bare Au(111) surface, ordered monolayer of the phosphonic acid C11H23O3P (R-PO(OH)2 → RPO3H* + ½ H2, R = undec-10-enyl); optB88-vdW on rev-vdW-DF2 geometries (remark: not checked against measurements; without the herringbone reconstruction; a small difference, which magnifies errors); reaction energy per added molecule (on going from 3.43 to 3.92 per nm², negative if favourable) -1.4 eV; reaction energy per added molecule (on going from 3.92 to 4.58 per nm², negative if favourable) -2.3 eV
Mo3Si [Pm-3n], free-standing 0.64 nm diameter [110] nanowire, 15 atoms per repeat, as Mo11Si4; PBEsol on rescaled r2SCAN geometries (remark: this method missed its lab check on elements' work functions); work function 3.78 eV
zinc-blende Si0.5Ge0.5, P-vacancy pair (P_Ge–V_Si), an ordered alloy, charge +1, C3v symmetry, local vibrational mode: the only one, 2-fold degenerate; HSE06 at r2SCAN's lattice; harmonic wavenumber (64-site cell, one k-point) 452 cm-1
hexafluorobutadiene adsorbed on bare In0.5Ga0.5As(110), non-dissociative adsorption, θ = 0.69 nm⁻²; rev-vdW-DF2//r2SCAN+rVV10 (remark: the same calculation in r2SCAN+rVV10 missed its lab check; the alloy is an ordered stand-in); adsorption energy (negative if bound) -0.96 eV
cubic rocksalt (B1) Zn0.67Mg0.33O doped with aluminum on 4.17% of the cation sites, charge-balanced by vacancies on 2.08% of the cation sites, cell and ions relaxed to zero stress, single Zn29Mg16Al2O48 SQS cell; r2SCAN+rVV10; effective coordination number of Zn 5.9; mean bond length of Zn 2.118 Å; effective coordination number of Mg 5.9; mean bond length of Mg 2.099 Å; effective coordination number of Al 5.8; mean bond length of Al 1.946 Å
a-SiOCN containing 11 at.% H (Si40O40N18C10H14 cell), reaction Si-N + HBr → Si-Br + H-N of one molecule with one Si-N bond, one representative bond, length 1.73 Å, reacting Si center with 3 O and 1 N neighbors, departing N with 3 Si at 115° and 122° relative to the bond; r2SCAN on r2SCAN+rVV10 geometries (remark: not checked against measurements; the glass is a bond-switching model); energy of the molecule beside the bond before it reacts (relative to the free gas and the empty glass) -0.14 eV
monoclinic HfO2, C-Sr pair (C_O–Sr_Hf), most stable geometry for each charge state; HSE06 (remark: the supercell may bias an open shell's anisotropy; not checked against measurements); change in formation energy at a hydrostatic volume change of -1.5% (charge -1, Fermi level at the valence band top) 328 meV; change in formation energy at a hydrostatic volume change of +1.5% (charge -1, Fermi level at the valence band top) -314 meV; change in formation energy at -2% biaxial strain in the (001) plane (charge -1, Fermi level at the valence band top) 824 meV; change in formation energy at +2% biaxial strain in the (001) plane (charge -1, Fermi level at the valence band top) -812 meV; change in formation energy at -1% strain under uniaxial stress along [100] (charge -1, Fermi level at the valence band top) 193 meV; change in formation energy at +1% strain under uniaxial stress along [100] (charge -1, Fermi level at the valence band top) -200 meV
diamond (C), Be-Mg pair (Be_C–Mg_C), charge -1, spin 1/2, about Cs symmetry, nucleus: Be with 6 C at 1.62 to 1.92 Å and 1 Mg at 1.91 Å, part of the defect, 3.43 Å from the atom with the most spin; DD-PBE0 on HSE06 geometries; isotropic ⁹Be hyperfine coupling a 0.61 MHz; axial ⁹Be hyperfine coupling b (A∥ = a + 2b) -0.16 MHz; quadrupole coupling eQVzz/h of ⁹Be 2.16 MHz; net spin on the atom (in its Voronoi cell) 0.002 electrons
bulk solid phase of HfF4 [C2/c], etch reaction HfF4(s) + 4 NH3(g) → Hf(NH2)4(g) + 4 HF(g); rev-vdW-DF2//r2SCAN+rVV10 (remark: only r2SCAN+rVV10 has a lab check's verdict); overall reaction energy per atom removed 6.84 eV
reaction Si(CH3)(CHCH2)* → SiCHCH2* + CH3* on Al/Cu-terminated θ-CuAl2(101); harmonic transition-state theory on rev-vdW-DF2 (remark: this method missed its lab check on barriers); log10 of the backward rate constant in s⁻¹ (300 °C, per site at unit coverages) 3.4
a-HfO2 on monolayer WS2, O atom (bonded to 1 H at 0.96 Å and 2 Hf at 2.09 to 2.26 Å; bonded to the added H; 1.3 Å into the amorphous HfO2 from the interface) at interstitial H (charge +1; 0.5 Å into the amorphous HfO2 from the interface) in a stack; r2SCAN ΔSCF on HSE06+D3(BJ) geometries (remark: atoms' shifts narrowly missed their lab check; one small model of the interface); core-level O 1s binding-energy shift (relative to the same atom without the defect) 2.37 eV
IrO2 [P42/mnm], rutile-type structure, in shear on (010) along [001], other stresses relaxed; RPBE; true shear stress (at 40.2% shear strain) 31.4 GPa; true shear stress (at 41.1% shear strain) 31.1 GPa; true shear stress (at 42% shear strain) 30.0 GPa
Si3Ge (P-4m2) with Pb on 2.08% of the Si sites (7.5×10²⁰ cm⁻³), ordered alloy, periodic array of neutral dopants, site beside 2 Si and 2 Ge, at the undoped r2SCAN lattice, site symmetry mm2, no spin-orbit coupling; HSE06 on r2SCAN geometries (remark: not checked against measurements); theoretical band gap of the undoped host 0.908 eV
TiO2 (anatase, (101) surface, no adsorbates), ordered monolayer of the carboxylic acid C13H23F3O2 (R-COOH → RCOO* + H*, R = 12,12,12-trifluorododecyl, H* on a surface anion), 2.58 × 10¹⁴ molecules/cm², 1 per cell; rev-vdW-DF2; number of gauche bonds in the tails 0 per cell; mean number of bonds to the surface 2 per molecule; mean bond length from the molecule's O to the surface's Ti 2.08 Å
tetragonal (P42/nmc) ZrO2 with La on 6.25% of the cation sites and V on 6.25% of the cation sites, stress-free, one quasi-random Zr28La2V2O64 cell; LDA (remark: the same calculation in r2SCAN+rVV10 missed its lab check); energy relative to the monoclinic phase -35.9 meV per formula unit
amorphous In-Ga-Zn oxide (In:Ga:Zn = 1:3:6), Zn atom (bonded to 4 O; 3.47 Å from the defect) at an O vacancy holding one H (charge -1; as H on metal; the missing O was bonded to 1 Ga and 3 Zn; nearest metals Zn at 1.5 Å, Ga at 1.7 Å, Zn at 2.0 Å, Zn at 2.3 Å and Ga at 3.4 Å); r2SCAN (remark: such values missed their lab check; a learned potential made the glass; metals trap two of the electrons, and in HSE06 such forms are almost never as stable as charge +1); quadrupole coupling C_Q of ⁶⁷Zn 16.0 MHz; field-gradient asymmetry η 0.59